{"formula": "ordered AlAs0.5Sb0.5(010)", "sg": "No. 26", "case": "slab thickness = 14.4 Å", "xc": "DFT (LDA)", "VBM depth below vacuum [eV]": 4.98}
{"formula": "Ba2AuSb", "sg": "No. 225", "xc": "HISS", "calculated bandgap energy [eV]": 1.07}